First-principles data

Task: estimate the rev-vdW-DF2 result for the band of the Hf-N stretch of N bonded to two C and Hf (mixed with the rock of CH3 bonded to C; skeletal bend at N bonded to two C and Hf; 3 modes per cell) at the reacting site after the step Si-H* + Hf(NEtMe)4 → Si-Hf(NEtMe)3* + HNEtMe on Si(100)-(2×1), with one H on each dimer atom (1.2 nm² cell) (remark: not checked against measurements; the product may have lower forms).
Answer: absolute IR intensity A per cell (E-field perpendicular to the surface) 2.7 km/mol

Task: estimate the PBEsol result for the band of the bend of OH bonded to Si (the highest in wavenumber of 3 such; one mode per cell) at the reacting site after the step O-SiH2I* + H2O → O-SiH2(OH)* + HI (earlier: SiH2I2 binds at O-H and loses I as HI) on OH-terminated α-cristobalite SiO₂(101) with 4.9 single Si-OH groups per nm² (supercell cross-section 1.6 nm²) (remark: not checked against measurements; the product may have lower forms).
Answer: absolute IR intensity A per cell (E-field perpendicular to the surface) 4.0 km/mol

Task: estimate the PBEsol result for the band of the antisymmetric C-H stretch of CH3 bonded to Si (6 modes per cell) at the reacting site after the step O-H* + SiMe3(NMe2) → O-SiMe3* + HNMe2 on hydroxylated α-Al₂O₃(0001) (15.3 bridging OH/nm²) (supercell cross-section 1.4 nm²) (remark: not checked against measurements; the product may have lower forms; rough, from few k-points).
Answer: infrared intensity per cell, sum of the two in-plane polarizations 75 km/mol

Q: What does PBEsol give for the band of the symmetric N-H stretch of weakly hydrogen-bonded NH2 bonded to Si (4 modes per cell) at the reacting site before the step N-MoF5* + NH3 → N-MoF4(NH2)* + HF (earlier: MoF6 binds at N-H and loses F as HF; one surface proton had also moved) on β-Si3N4(0001) with 6.0 NH2 and 6.0 NH per nm² (1.5 nm² cell) (remark: not checked against measurements; rough, from few k-points)?
A: The infrared intensity per cell, sum of the two in-plane polarizations is 310 km/mol.